Simulation summary

Zr4CN [Cmmm] | optB86b-vdW | DOS within ~0.2 eV of EF 0.633 states/eV per atom
CaAuAl [P-62m, #189], at the lattice parameters of CaCuAl | DFT-LDA | DOS within ~0.2 eV of EF 0.572 states/eV per atom
MgGaAl [Imma] | WC | DOS within ~0.2 eV of EF 0.372 states/eV per atom
MgYPdAu [F-43m] | r2SCAN meta-GGA | DOS within ~0.2 eV of EF 0.553 states/eV per atom | ⟨vF⟩ 7.072 10⁵ m/s | Voigt–Reuss–Hill shear modulus 16.83 GPa | VRH-averaged elastic modulus E 47.67 GPa | stiffness matrix element C11 125.9 GPa | stiffness matrix element C12 78.77 GPa
ZrNbIn [I4mm, #107] | r2SCAN+SOC | DOS within ~0.2 eV of EF 1.065 states/eV per atom | ⟨vF⟩ 2.412 10⁵ m/s
AuZn5 [P-62m, #189], -1.5% biaxial strain parallel to (0001) | BEEF-vdW | DOS within ~0.2 eV of EF 0.249 states/eV per atom | strain energy per atom 1.956 meV per atom | average in-plane stress (tensile positive) -0.962 GPa
Zr2GaC [P6_3/mmc, #194] | HSEsol | DOS within ~0.2 eV of EF 0.230 states/eV per atom
YPt2Li [I4/mmm], on the lattice of YPt2Cu | DFT-LDA | DOS within ~0.2 eV of EF 0.564 states/eV per atom | ⟨vF⟩ 4.905 10⁵ m/s
Ti3Cu2 [I4/mmm, #139] | HSE03 | DOS within ~0.2 eV of EF 0.835 states/eV per atom
ZrNiAl-type LaPdSn | TM | DOS within ~0.2 eV of EF 0.306 states/eV per atom
Ta2Ti2CN3 [P3m1, #156], at the lattice parameters of Ta2W2CN3 | SCAN | DOS within ~0.2 eV of EF 0.344 states/eV per atom | spin polarization P close to the Fermi level 34.01 % | largest local magnetic moment (spin contribution) 0.697 μ_B
CsAgAlF6 [C2, #5], at the lattice parameters of RbAgAlF6 | r2SCAN+SOC | DOS within ~0.2 eV of EF 0.607 states/eV per atom
TaMoCN [R3m, #160], at the lattice parameters of TaNbCN | optB88-vdW | DOS within ~0.2 eV of EF 0.377 states/eV per atom | ⟨vF⟩ 5.376 10⁵ m/s
NbS (niobium monosulfide) [P-6m2, #187], +2% (10-10) biaxial strain, out-of-plane dimension fixed | HSE06 hybrid DFT | DOS within ~0.2 eV of EF 0.545 states/eV per atom | ⟨vF⟩ 6.585 10⁵ m/s | strain energy per atom 17.46 meV per atom | average in-plane stress (tensile positive) 8.730 GPa
HfMoTi2N4 [Pmmm], on the lattice of HfZrTi2N4 | r2SCAN meta-GGA | DOS within ~0.2 eV of EF 0.444 states/eV per atom
Ru2CuAl3 [Cmmm, #65] | HSE06 hybrid DFT | DOS within ~0.2 eV of EF 0.210 states/eV per atom | Voigt–Reuss–Hill shear modulus 115.7 GPa | VRH-averaged elastic modulus E 288.6 GPa | Voigt-Reuss-Hill Poisson ratio ν_VRH 0.247 | longitudinal sound speed in the polycrystalline material 6.848 km s⁻¹ | isotropic aggregate VS 3.969 km s⁻¹
Ti2GeC MAX phase [P6_3/mmc, #194] | HSE06 hybrid DFT | DOS within ~0.2 eV of EF 0.286 states/eV per atom
Ti2Cu3Ga [P4/mmm, #123], at the lattice parameters of Ti2Ru3Ga | rVV10 (remark: doubtful) | DOS within ~0.2 eV of EF 0.754 states/eV per atom
Sr3CuAg2As3 [R32, #155], -2% biaxial strain parallel to (10-10) | HSE06 hybrid DFT | DOS within ~0.2 eV of EF 0.052 states/eV per atom | strain energy per atom 7.121 meV per atom | average in-plane stress (tensile positive) -2.424 GPa
Ti5Fe [P4/mmm, #123] | HSE12s | DOS within ~0.2 eV of EF 0.837 states/eV per atom
CdPdAu6 [I4/mmm] | WC | DOS within ~0.2 eV of EF 0.340 states/eV per atom
Pt2InSn [P4/mmm, #123], at the lattice parameters of Rh2InSn | r2SCAN meta-GGA | DOS within ~0.2 eV of EF 0.289 states/eV per atom | ⟨vF⟩ 9.636 10⁵ m/s | direction-averaged ωp 7.214 eV | intraband plasma frequency ωp (E ∥ ab) 6.858 eV | c-axis Drude plasma frequency 7.877 eV | mean ρ0 × λ over crystal directions 10.03 10⁻¹⁶ Ω m²
FeNi5 [Cmmm, #65], at the lattice parameters of PdNi5 | vdW-DF-C09 | DOS within ~0.2 eV of EF 1.037 states/eV per atom | spin polarization P close to the Fermi level -67.71 % | largest local magnetic moment (spin contribution) 2.810 μ_B
TiRhPdCu [Pmmm] | DFT-LDA | DOS within ~0.2 eV of EF 0.242 states/eV per atom | ⟨vF⟩ 3.455 10⁵ m/s